{"formula": "cubic Ag3Sb", "sg": "Fm-3m, No. 225", "xc": "r2SCAN", "net moment [μB per atom]": 0.00}
{"formula": "tetragonal Sc4AgCd3", "sg": "P4/mmm, No. 123", "xc": "r2SCAN, with independent particles", "film's extinction coefficient k at 248 nm": 1.75, "film's refractive index n at 248 nm": 2.27}
{"formula": "tetragonal In3GaTe4", "sg": "I-42m, No. 121", "xc": "r2SCAN+rVV10", "volume [Å³ per atom]": 31.0}
{"formula": "CoRu3", "sg": "P-6m2", "xc": "r2SCAN", "volume [Å³ per atom]": 12.9}
{"formula": "K2CdGeS4", "sg": "I-42m", "xc": "r2SCAN+rVV10", "density [g/cm³]": 3.40, "energy above competing phases [meV/atom]": -5, "cohesive energy [eV/atom]": 3.48}
{"formula": "tetragonal Mg2Cd3Se5(101) surface", "sg": "I-4m2, No. 119", "xc": "r2SCAN+rVV10", "surface energy [J/m²]": 0.61}
{"formula": "tetragonal Zn2TlSb2", "sg": "I4cm, No. 108", "xc": "r2SCAN", "energy of formation [eV per atom]": -0.04}
{"formula": "tetragonal Mg2HgZnSe4", "sg": "I-42m, No. 121", "xc": "HSE06", "energy of formation [eV per atom]": -1.00}
{"formula": "Sr4V4O11", "sg": "C2/m", "xc": "HSE06, on the structure from r2SCAN, of the electrons alone, at long wavelengths", "refractive index": 2.142, "birefringence": 0.147}
{"formula": "AgZn2AlSe4", "sg": "I-4", "xc": "HSE06", "energy of formation [eV per atom]": -0.80}
{"formula": "Sc2SiSe", "sg": "Cmcm", "xc": "HSE06", "calculated band gap [eV]": 0.00}
{"formula": "rhombohedral NaMo6Se8", "sg": "R-3, No. 148", "xc": "r2SCAN", "spin polarisation of the current, negative for the minority spin [%]": 0.00, "lowest plasma frequency of any direction [eV]": 1.08, "highest plasma frequency of any direction [eV]": 1.46, "resistivity times mean free path [10⁻¹⁶ Ω m²]": 48.5, "resistivity times mean free path, along the best axis [10⁻¹⁶ Ω m²]": 41.6, "resistivity times mean free path, along the worst axis [10⁻¹⁶ Ω m²]": 72.8}
{"formula": "tetragonal Nb2OsH2", "sg": "I4/mmm, No. 139", "xc": "r2SCAN", "density [g/cm³]": 11.30, "energy above competing phases [meV/atom]": -18, "cohesive energy [eV/atom]": 5.41, "states at Fermi level [per eV per atom]": 0.71}
{"formula": "tetragonal Zr2TaC3", "sg": "I4/mmm, No. 139", "xc": "r2SCAN", "phonon-limited resistivity at 300 K along the best direction in r2SCAN [μΩ cm]": 15.81}
{"formula": "CsGaS2-mC16(010) surface", "xc": "r2SCAN", "ionization potential [eV]": 4.91}
{"formula": "trigonal LaSiBO5", "sg": "P3_1, No. 144", "xc": "HSE06, on the structure from r2SCANh", "electronic permittivity in HSE06": 3.14}
{"formula": "tetragonal La2SnO", "sg": "P4/nmm, No. 129", "xc": "r2SCAN", "remark": "without scattering by electrons; metallic, and in good metals electrons carry most of the heat; the lattice part leaves out scattering by electrons, so may be too high", "lattice thermal conductivity along a at 300 K by the Boltzmann equation in r2SCAN [W/(m K)]": 8.07, "lattice thermal conductivity along b at 300 K by the Boltzmann equation in r2SCAN [W/(m K)]": 8.07, "lattice thermal conductivity along c at 300 K by the Boltzmann equation in r2SCAN [W/(m K)]": 3.27, "mean lattice thermal conductivity with one isotope of each element at 300 K by the Boltzmann equation in r2SCAN [W/(m K)]": 6.58, "lattice thermal conductivity in its best direction at 300 K by the Boltzmann equation in r2SCAN [W/(m K)]": 8.07}
{"formula": "tetragonal MgPt8", "sg": "I4/mmm, No. 139", "xc": "Eliashberg theory (on r2SCAN's linear response, with PBEsol's spin-orbit correction)", "Sommerfeld coefficient γ in r2SCAN, with any correction for spin-orbit coupling [mJ/(mol K²)]": 33.12, "superconducting temperature by anisotropic Eliashberg theory in r2SCAN, with any correction for spin-orbit coupling [K]": 0.5, "electron-phonon coupling λ": 0.44, "superconducting temperature by isotropic Eliashberg theory [K]": 0.5, "London penetration depth without defects in r2SCAN, with any correction for spin-orbit coupling [nm]": 49, "coherence length without defects in r2SCAN, with any correction for spin-orbit coupling [nm]": 755}
{"formula": "monoclinic Ga2S5", "sg": "C2/c, No. 15", "xc": "HSE06+D3", "volume [Å³ per atom]": 20.8}
{"formula": "tetragonal Ca4Zn2N", "sg": "I4_1/amd, No. 141", "xc": "r2SCAN", "spin polarisation of the current, negative for the minority spin [%]": 0.00, "lowest plasma frequency of any direction [eV]": 1.04, "highest plasma frequency of any direction [eV]": 3.09, "resistivity times mean free path [10⁻¹⁶ Ω m²]": 30.1, "resistivity times mean free path, along the best axis [10⁻¹⁶ Ω m²]": 21.8, "resistivity times mean free path, along the worst axis [10⁻¹⁶ Ω m²]": 127.8}
{"formula": "hexagonal BaZnOTe", "sg": "P6_3mc, No. 186", "xc": "r2SCAN", "bulk modulus [GPa]": 47}
{"formula": "monoclinic LaY3Se6", "sg": "P2_1/m, No. 11", "xc": "r2SCAN+rVV10", "density [g/cm³]": 5.42, "energy above competing phases [meV/atom]": -11, "cohesive energy [eV/atom]": 5.60}
{"formula": "monoclinic CsZnCl3", "sg": "C2/m, No. 12", "xc": "TASK", "calculated excess of the least direct gap over the band gap in TASK [eV]": 0.00}
{"formula": "ZnSiN2", "sg": "I-42d", "xc": "HSE06", "calculated least direct gap [eV]": 4.77}
{"formula": "trigonal Rh2Cu(0001) surface", "sg": "P-3m1, No. 164", "xc": "r2SCAN", "surface energy [J/m²]": 1.97}
{"formula": "monoclinic Ni2V4O9", "sg": "Cc, No. 9", "case": "gap: HSE06, wavelength: 325, period: 89, width: 27, height: 134", "xc": "r2SCAN+U with the gap of HSE06, with independent particles", "film's refractive index n at 325 nm": 2.66, "film's extinction coefficient k at 325 nm": 0.27}
{"formula": "monoclinic K2Se2O7", "sg": "C2/c, No. 15", "xc": "the Bethe-Salpeter equation (on r2SCAN's bands)", "binding energy of the lowest singlet exciton by the Bethe-Salpeter equation [eV]": 2.386, "height of the lowest singlet exciton above the lowest triplet [meV]": 448.0, "best-polarised oscillator strength of the first bright exciton [per nm³]": 1.0, "total oscillator strength of the first bright exciton [per nm³]": 0.33, "separation of the lowest singlet from the first that isn't dark [meV]": 409, "height of the first bright exciton above the lowest singlet [meV]": 1270}
{"formula": "monoclinic Cu2CdSiSe2S2", "sg": "C2, No. 5", "xc": "r2SCAN", "lattice thermal conductivity along a at 300 K by the Boltzmann equation in r2SCAN [W/(m K)]": 3.05, "lattice thermal conductivity along b at 300 K by the Boltzmann equation in r2SCAN [W/(m K)]": 3.39, "lattice thermal conductivity along c at 300 K by the Boltzmann equation in r2SCAN [W/(m K)]": 3.54, "free path beyond which half of the heat is carried at 300 K by the Boltzmann equation in r2SCAN [nm]": 122.7, "mean lattice thermal conductivity with one isotope of each element at 300 K by the Boltzmann equation in r2SCAN [W/(m K)]": 3.32, "share of the heat-carrying phonons' scattering that is by four-phonon collisions at 300 K by the Boltzmann equation in r2SCAN [%]": 15.0}
{"formula": "Nd3MgO", "sg": "Pm-3m", "xc": "r2SCAN+rVV10", "remark": "4f moments left out", "net moment [μB per atom]": 0.00}
{"formula": "cubic AsTe", "sg": "Fm-3m, No. 225", "xc": "r2SCAN+rVV10", "volume [Å³ per atom]": 25.4}
{"formula": "triclinic LuMoO4", "sg": "P-1, No. 2", "case": "temperature: 300", "xc": "Boltzmann equation in r2SCAN", "mean lattice thermal conductivity in r2SCAN at 300 K [W/(m K)]": 7.76, "lattice thermal conductivity in its worst direction at 300 K by the Boltzmann equation in r2SCAN [W/(m K)]": 5.57, "ratio of the best direction's lattice thermal conductivity to the worst's at 300 K by the Boltzmann equation in r2SCAN": 1.76, "mean width of the phonons, as a share of their frequency, at 300 K by the Boltzmann equation in r2SCAN [%]": 1.60, "share of the lattice thermal conductivity that is tunnelling between modes at 300 K by the Boltzmann equation in r2SCAN [%]": 3.18}
{"formula": "tetragonal Ba2IrO4", "sg": "I4/mmm, No. 139", "xc": "r2SCAN, with independent particles", "film's extinction coefficient k at 193 nm": 1.29, "film's refractive index n at 193 nm": 2.38, "thickness for an optical density of 3 at 193 nm [nm]": 80}